{"formula": "PdAuAg2Sn6", "sg": "P2, No. 3", "xc": "r²SCAN", "DOS near E_F (about ±0.2 eV) [states/eV per atom]": 0.377}
{"formula": "Zr4TaN4", "sg": "I4/m, No. 87", "case": "+3% equibiaxial strain in (001)", "xc": "BEEF-vdW", "DOS near E_F (about ±0.2 eV) [states/eV per atom]": 0.405, "elastic strain energy [meV per atom]": 35.88, "average of the two in-plane principal stresses (tension taken as positive) [GPa]": 13.65}